{"formula": "Cl on S's site with added H near the interface of amorphous HfO2 on monolayer MoS2", "case": "1.3 Å into the monolayer MoS2 from interface 1", "xc": "HSE06+D3(BJ)", "remark": "one site in one model; this method missed its lab check", "isotropic part of the 95Mo hyperfine tensor at the atom with the largest spin, charge state 0 [MHz]": 39.3}